Calculated properties

compound  case  method  q_Ga from Bader analysis before modification, averaged over surface Ga that will bond to 1 added Br [e]  Q_Bader (mean, after modification) of surface Ga bonded to 1 added Br [e]  mean interatomic distance, prior to modification, along the Ga–N back bonds that stay intact, for surface Ga binding 1 added Br [Å]  post-modification average Ga–N back-bond distance (unbroken bonds) at surface Ga sites with 1 added Br [Å]
GaN(10-10) with one OH on each top Ga and one H on each top N, after 1.0 OH per nm² are replaced by Br  in-plane supercell area: 0.99 nm2  r2SCAN+rVV10  1.75  1.62  1.946  1.938